Simulation summary

With r2SCAN meta-GGA, we obtain for Cs₂F₇KSn₂ [C2/m, no. 12] a m_e* (5° from [001]) of 0.56 m0, a b-axis electron effective mass of 0.75 m0 and an effective mass of electrons at an angle of 5° to the normal of the (100) plane of 0.78 m0. Calculations on cobalt monogermanide [Pnma, no. 62] with r2SCAN meta-GGA yield a 11 component of the elastic stiffness tensor in Voigt notation of 279 GPa, a 12 component of the elastic stiffness tensor in Voigt notation of 104 GPa, a 13 component of the elastic stiffness tensor in Voigt notation of 118 GPa, a 22 component of the elastic stiffness tensor in Voigt notation of 198 GPa, a 23 component of the elastic stiffness tensor in Voigt notation of 92.8 GPa and a 33 component of the elastic stiffness tensor in Voigt notation of 257 GPa. Calculations on CoF₆Na [R-3m, no. 166] with r2SCAN+U yield a Néel temperature of 9.2 K, a mean-field transition temperature T_MF of 14 K, a Weiss temperature of -20 K, a magnon energy bandwidth of 3.8 meV, a maximum magnon velocity of 1.7 km s⁻¹ and a lowest spin-wave speed c_min of 0.98 km s⁻¹. With HSE06 hybrid DFT, we obtain for La₂LiRbSe₄ [Cmcm, no. 63] a computed band gap of 2.4 eV. With r2SCAN meta-GGA, we obtain for GeIn₂Pd₅ [Pbam, no. 55] a Pd 4d orbital occupancy per atom of 9.3, a Pd 4d-band center vs. E_F (occupied states) of -3.24 eV, an In 5s orbital occupancy per atom of 1.1, an In 5s-band center vs. E_F (occupied states) of -6.51 eV, an In 5p orbital occupancy per atom of 2.0 and an In 5p-band center vs. E_F (occupied states) of -3.77 eV. Calculations on Ag₅Al₆Ca₃ [Pmmn, no. 59] with r2SCAN meta-GGA yield an Ag 4d orbital occupancy per atom of 9.8, an Ag 4d-band center vs. E_F (occupied states) of -5.61 eV, an Al 3p orbital occupancy per atom of 2.7 and an Al 3p-band center vs. E_F (occupied states) of -2.76 eV. Calculations on Mg2ZnIn [I4/mmm] with r2SCAN meta-GGA yield a real part of the dielectric constant at a wavelength of 633 nm of -22 and a dielectric loss factor ε″ at 633 nm wavelength of 29. Calculations on AuMg₂Sc [Cmcm, no. 63] with r2SCAN meta-GGA yield an average QTAIM charge of Sc of 1.40 e and an average QTAIM charge of Au of -3.43 e. Calculations on Hf2MnCo2 [Immm] with r2SCAN meta-GGA yield a bulk resistivity times mean free path along the axis where the product is largest of 24.6 ×10⁻¹⁶ Ω m². With r2SCAN meta-GGA, we obtain for TiNbCu2Si4 [P4mm] a R at λ = 450 nm of 51 %, a R at λ = 550 nm of 50 %, a R at λ = 633 nm of 57 % and a R at λ = 650 nm of 58 %. Calculations on Al₂Cr [Pnma, no. 62] with r2SCAN meta-GGA yield an average atomic basin volume of chromium from Bader analysis of 15.2 Å^3 and an average atomic basin volume of aluminum from Bader analysis of 14.5 Å^3. Calculations on La₂N₄U [Pbam, no. 55] with r2SCAN meta-GGA yield a hole effective mass along c of 1.3 m0, an effective hole mass parallel to a of 1.6 m0 and a hole effective mass along b of 4.5 m0.